Compound; Space group; Case; Functional; Remark; Result; expt.
ZnSnS₂; -; In at the Zn position (In(Zn)) in a sheet, 1 in 8; HSE12; doubtful; calculated widest gap near the Fermi level 1.051 eV; -
Sn₄ZrS₇Se₃; P3m1; As at the Se position (As(Se)) (site 1 of 3), 1 in 9; HSE06+D3(BJ); doubtful: a missing or small moment may come from starting with too little spin, or none; "calculated widest gap near the Fermi level 0.516 eV; net spin moment of the cell 0.000 μB; largest spin moment on one atom 0.000 μB"; -
Be₂RbF₅; C2; neutral missing Be atom (v(Be)), 32-atom cell; HSE06; -; "calculated widest gap near the Fermi level 4.990 eV; calculated gap between filled and empty levels 4.990 eV"; -
ferroelectric lithium niobate; R3c; In at the Nb position (In(Nb)), 1 in 8; TM; -; "calculated widest gap near the Fermi level 2.894 eV; calculated gap between filled and empty levels 0.446 eV"; undoped LiNbO3 (R3c): optical gap 3.9 eV (single crystal)
ordered InP₀.₆₂₅As₀.₃₇₅; P3m1; -; HSE06; -; "calculated widest gap near the Fermi level 0.943 eV; calculated gap between filled and empty levels 0.943 eV"; -
zinc silicate-I; -; Mg at the Zn position (Mg(Zn)) (site 1 of 2), 1 in 12; DD-RSH-CAM; -; "calculated widest gap near the Fermi level 7.326 eV; calculated gap between filled and empty levels 7.326 eV"; undoped Zn2SiO4 (willemite, R-3): band gap 5.4 eV
La3BiO3; C2/m; Y substituting for La (site 1 of 3), 1 in 18; DD-RSH-CAM; -; "calculated widest gap near the Fermi level 1.089 eV; calculated gap between filled and empty levels 1.089 eV"; -
TiSi7C8; Cm; neutral C vacancy (site 1 of 8), 32-atom cell; DD-RSH-CAM; -; "calculated widest gap near the Fermi level 1.246 eV; calculated gap between filled and empty levels 0.354 eV"; -